Calculated properties

## ZrNiO3 (#148)
GGA-PBEsol results
density: 5.920 g/cm3
mean nearest-neighbour distance: 2.036 angstrom
a-axis lattice constant: 5.298 angstrom
lattice parameter c: 13.70 angstrom
average nearest-neighbor distance at the 6-coordinate Ni site: 2.074 angstrom

## Ta2CrC3 (Immm)
GGA-PBEsol results
density: 12.06 g/cm3
mean nearest-neighbour distance: 2.149 angstrom
a-axis lattice constant: 3.096 angstrom
b lattice parameter: 4.368 angstrom
lattice parameter c: 9.164 angstrom
average nearest-neighbor distance at the 6-coordinate Cr site: 2.154 angstrom